LDA+U run on fluorite titanium(IV) oxide (Fm-3m, #225) finished: relative energy E_rel (reference: C2/m structure) = 114.4 meV/atom
SevenNet-l3i5 (machine-learned potential) run on Li2Nb2O3Te3 (R3, #146) finished: volume per atom = 19.4 Å3/atom
PBE run on Na2LiS3 (Amm2, #38), -2% biaxial strain in the (001) plane finished: effective mass of electrons = 0.32 m0
PBEsol run on K3BrI2 (P4/mmm, #123) (remark: without LO-TO splitting) finished: highest-frequency Γ mode without LO–TO splitting = 136 1/cm
PBEsol run on AlB2-type yttrium diboride finished: mass density = 5.174 g/cm3, mean nearest-neighbor separation = 2.156 Å, cell parameter a = 3.274 Å, c lattice constant = 3.822 Å, average distance from the B site to its 3 nearest neighbors = 1.890 Å [observed: density 5.05 g/cm³ (AlB2 type, calculated from lattice parameters), a = 3.3 Å (AlB2 type)]
PBE0@PBE run on AgI (silver monoiodide) (Fm-3m, #225) finished: calculated minimum direct band gap = 4.287 eV [observed: AgI (wurtzite, P63mc): band gap 2.8 eV (300 K)]
TPSS run on CdHgS2 (P-4m2, #115), +1% uniaxial strain along [110] finished: calculated E_g = 0.44 eV
PBEsol0 run on La5ScO9 (Cm, #8) finished: calculated minimum direct band gap = 5.987 eV
r2SCAN run on SiGe5Sb8 (Pm) finished: mass density = 5.173 g/cm3, mean nearest-neighbor separation = 2.648 Å, cell parameter a = 10.96 Å, b-axis lattice constant = 4.053 Å, c lattice constant = 11.16 Å, lattice angle β of the conventional cell = 117.8 deg
PBE+D2 run on In2Te3, sheet, +1% biaxial strain in its plane finished: DOS near E_F (about ±0.2 eV) = 0.393 states/eV per atom
r2SCAN run on HfTiC2 (P4/mmm, #123) finished: formation energy from the elements = -1.05 eV/atom
HSE06@PBE run on In3GaS6 (R3, #146), -0.75% uniaxial strain along [11-20] finished: calculated minimum direct band gap = 1.199 eV
PBEsol run on Sn2Si3C4Ge (Cm, #8), +3% biaxial strain in the (001) plane finished: volume per atom = 15.0 Å3/atom
EAM (force field) run on tetrataenite (NiFe), +3% biaxial strain in the (100) plane, other dimensions held finished: lowest optical-branch frequency at the BZ center (negative for an imaginary mode) = 166.0 1/cm
PBEsol run on YAg3Si2 (P6/mmm, #191) finished: cell parameter a = 5.545 Å, c lattice constant = 4.085 Å, mass density = 7.153 g/cm3, mean nearest-neighbor separation = 2.696 Å
GW (G0W0@LDA) run on h-scandium(III) nitride finished: calculated E_g = 1.57 eV [observed: ScN (Fm-3m): band gap 0.9 eV]
PBE run on RuCoNi2Si8 (Cmmm, #65) finished: volume per atom = 13.6 Å3/atom
PET-MAD-S 1.6 (machine-learned potential) run on HfZrO4 (hafnium zirconate) (P21/c, #14) finished: volume per atom = 12.7 Å3/atom
PBEsol run on InBP2 (P-4m2, #115) finished: mass density = 4.449 g/cm3, mean nearest-neighbor separation = 2.165 Å, cell parameter a = 3.555 Å, c lattice constant = 5.542 Å, average distance from the B site to its 4 nearest neighbors = 2.061 Å
rigid-ion Morse (force field) run on SrSc2ZrO6 (R32, #155) finished: lowest optical-branch frequency at the BZ center (negative for an imaginary mode) = -236.9 1/cm
PET-MAD-S 1.6 (machine-learned potential) run on Al3PN4 (P3m1) finished: volume per atom = 10.6 Å3/atom
PBE run on Cs4BiTaCl12 (P-3m1) finished: cell parameter a = 7.691 Å, c lattice constant = 13.13 Å, mass density = 3.327 g/cm3, mean nearest-neighbor separation = 2.760 Å
SevenNet-0 (machine-learned potential) run on Mn5FeSi2 (Amm2, #38) (remark: doubtful: it relaxed to a cell whose proportions differ from the given one's by over 8%) finished: incompressibility = 193 GPa
r2SCAN+rVV10 run on Hf3SnSe8 (P-3m1, #164), on the lattice of Hf3SnS8 finished: DOS near E_F (about ±0.4 eV) = 0.091 states/eV per atom